1. W2HfS5Te (space group P3m1): HSE06+D3(BJ) (remark: doubtful: it includes the strain energy of another functional's geometry) ΔE_f -0.97 eV/atom